{"formula": "tetragonal Au3SrGe", "sg": "P4/nmm, #129", "xc": "r2SCAN", "net moment [μB/atom]": 0.00}
{"formula": "tetragonal Co3Fe2Mn", "sg": "P4/mmm, #123", "xc": "r2SCAN", "net moment [μB/atom]": 2.33}
{"formula": "orthorhombic RbCsSe3", "sg": "Cmc21, #36", "xc": "r²SCAN+rVV10", "net moment [μB/atom]": 0.00}
{"formula": "orthorhombic Mn5Ba5O14", "sg": "Ama2, #40", "xc": "r2SCAN", "net moment [μB/atom]": 0.00}